[r²SCAN ΔSCF on r²SCAN+rVV10 geometries] SiO2 (amorphous, dried, strained and exposed Si, free OH: 1.4/nm²), Cl atom (bonded to Al, and to Si of the surface) of intact adsorbed AlMe2Cl, adsorption density 0.69 nm⁻² (remark: not checked against measurements; one small patch, and a learned potential made the glass; the surface is metastable, as it has a lower form; at best metastable, as a reacted form is lower): core-level Cl 2p3/2 binding-energy shift (relative to Cl bonded to Al in gaseous AlMe2Cl) = 1.09 eV, initial-state part of the Cl 2p3/2 shift (relative to Cl bonded to Al in gaseous AlMe2Cl) = 2.06 eV, final-state (screening) part of the Cl 2p3/2 shift (relative to Cl bonded to Al in gaseous AlMe2Cl) = -0.97 eV
[r²SCAN ΔSCF on r²SCAN+rVV10 geometries] bare Ru(0001), Cl atom (in Cl2Si; bonded to Si) of reacted SiHCl3 (split into Cl2Si (on Ru), H (on Ru) and Cl (on Ru)), coverage 0.99 per nm² (remark: not checked against measurements; other products may be lower): Cl 2p3/2 XPS chemical shift referenced to Cl bonded to Si in the free SiHCl3 molecule after addition of the adsorbate-free surface's work function = -2.69 eV, initial-state contribution to the chlorine 2p3/2 chemical shift from chlorine bonded to silicon in SiHCl3 vapour, corrected by adding the adsorbate-free substrate's work function = -0.19 eV, electronic relaxation part of the work-function-corrected chlorine 2p3/2 XPS shift vs. Cl attached to Si in SiHCl3 vapour (Φ of the adsorbate-free surface added) = -2.50 eV
[HSE06 ΔSCF on r²SCAN+rVV10 geometries] amorphous Al2O3 bearing 7.2 OH groups per square nanometer, Cl atom (bonded to Zr, and to Al of the surface) of intact adsorbed ZrCl4, adsorption density 0.90 nm⁻² (remark: not checked against measurements; one small patch, and a learned potential made the glass; the surface is metastable, as it has a lower form; a bond of the surface opens): Cl 2p3/2 core-level shift (CLS) from the line of Cl bound to Zr in gas-phase ZrCl4 = -2.36 eV
[HSE06 ΔSCF on r²SCAN+rVV10 geometries] HfO2(-111) (monoclinic, hydroxylated, 2.3 terminal OH nm⁻² + 2.3 bridging OH nm⁻²), Cl atom (in C3H7Cl2Si; bonded to Si, and to Hf of the surface; one of 2 alike) of the adsorbed product of the step O-H* + Si(nPr)Cl3 → O-Si(nPr)Cl2* + HCl, adsorption density 0.76 nm⁻² (remark: not checked against measurements; the product may have lower forms): core-level Cl 2p3/2 binding-energy shift (relative to Cl bonded to Si in gaseous Si(nPr)Cl3) = -2.15 eV